Simulation summary

At the HSE06 level, RaBaPbTeO<sub>6</sub> (space group R3, no. 146) shows a formation enthalpy of -1.85 eV/atom.

According to r2SCAN, TlTiF6 (space group R-3) has a formation enthalpy of -2.97 eV/atom.